Simulation summary

## KInTe₂ in I4/mcm
DFT (PBE) results
calculated smallest direct gap: 1.204 eV

## InLiH2F2 in R3m
PBE+D3(BJ) results
hole effective mass (harmonic mean over directions): 0.850 m_0

## ordered Cd₀.₆₂₅Zn₀.₃₇₅Se in Cm
MACE-MPA-0+D3(BJ) (machine-learned potential) results
remark: without LO-TO splitting
highest Γ-point phonon frequency: 222 1/cm

## ordered ZnS₀.₄Se₀.₆ in I-4m2, (100)-plane biaxial strain: +1.5%
PBE+D3(BJ) results
hole effective mass (harmonic mean over directions): 0.281 m_0
energy difference ΔE with respect to the unstrained lattice: 3.147 meV/atom
mean in-plane stress (negative in compression): 1.857 GPa

## ideal β-cristobalite GeO₂ in Fd-3m, (110)-plane biaxial strain: -1%
DFT (PBEsol) results
D_calc: 2.724 g cm⁻³
mean nearest-neighbour distance: 1.729 angstrom
minimum first-shell distance around Ge: 1.727 angstrom
d_max from Ge to its first coordination shell: 1.733 angstrom
strain perpendicular to the (110) plane: 1.079 %
measured: unstrained GeO2 (amorphous): density 3.6 g/cm³

## NbO₂ in I4₁/amd, (001)-plane biaxial strain: -1.5%, cell clamped out of plane
r2SCAN meta-GGA results
density of states within about 0.2 eV of the Fermi energy: 0.215 states/eV per atom
energy difference ΔE with respect to the unstrained lattice: 13.01 meV/atom
mean in-plane stress (negative in compression): -12.37 GPa

## ordered Al₁.₅Ga₀.₅S₃ in R3
WC results
calculated smallest direct gap: 2.108 eV

## In₆Sn in C2/m, (001)-plane biaxial strain: +0.75%
DFT (PBEsol) results
a-axis lattice constant: 22.65 angstrom
b-axis length: 4.999 angstrom
unit-cell parameter c: 3.230 angstrom
D_calc: 7.366 g cm⁻³
mean nearest-neighbour distance: 3.214 angstrom
minimum first-shell distance around Sn: 3.230 angstrom

## TaMoCo₄Ni₂ in Amm2, (010)-plane biaxial strain: +0.8%
PET-OMat-S (machine-learned potential) results
V/N: 11.9 A^3/atom

## Hf4TiC2N3 in R3m, -0.75% uniaxial strain along [0001]
DFT (PBEsol) results
V/N: 11.3 A^3/atom

## Ni3SnBi in P-6m2
MACE-MPA-0 (machine-learned potential) results
V/N: 16.8 A^3/atom

## alpha-Ti in P63/mmc
DFT-LDA results
density of states within about 0.2 eV of the Fermi energy: 1.126 states/eV per atom

## Sc3TaO7 in Cmmm, on the lattice of Y3TaO7
DFT (PBE) results
mean nearest-neighbour distance: 2.107 angstrom
mean radius of the first coordination shell around the scandium site: 2.374 angstrom

## MnFe₂Pd₄Ni₅ in Pmm2
DFT (PBEsol) results
total magnetic moment per atom: 1.17 μB per atom

## MnVP₂ in P-3m1
PW91 results
remark: doubtful: it includes the strain energy of another functional's geometry
E_form: -0.67 eV per atom

## Pb2Ge5Si5 in P3m1, -1.6% biaxial strain in the (0001) plane
MACE-MPA-0 (machine-learned potential) results
V/N: 24.4 A^3/atom

## Ga₄P₂AsSb in Pmm2
HSE06 hybrid DFT results
calculated smallest direct gap: 1.258 eV

## Ge₉Si₅ in R3m
DFT (PBE) results
E_form: 0.02 eV per atom

## Cs3Rb2Br2I3 in I4/mmm, +1.6% uniaxial strain along [001]
DFT (PBEsol) results
a-axis lattice constant: 5.185 angstrom
unit-cell parameter c: 37.30 angstrom
D_calc: 3.676 g cm⁻³
mean nearest-neighbour distance: 3.622 angstrom
minimum first-shell distance around Rb: 3.566 angstrom
d_max from Rb to its first coordination shell: 3.864 angstrom

## ordered Ta₀.₆Nb₀.₄C in C2/m
DFT-LDA results
E_form: -0.66 eV per atom

## Cs₂Se in P6₃/mmc, same cell size and shape as Cs₂S
HSE06@PBE results
calculated energy gap: 2.99 eV

## FeBr₂, free-standing 2D crystal
DFT (PBE) results
work function Φ: 5.13 eV

## Sc2Cr2O7 in I41/amd
r2SCAN meta-GGA results
total magnetic moment per atom: 0.00 μB per atom

## WS₂ in P4₂/mnm
r2SCAN meta-GGA results
remark: doubtful: it includes the strain energy of another functional's geometry
E_form: -0.50 eV per atom
measured: WS2 (C7, P63/mmc): formation enthalpy -259.4 kJ/mol, or -0.8962 eV/atom (298.15 K)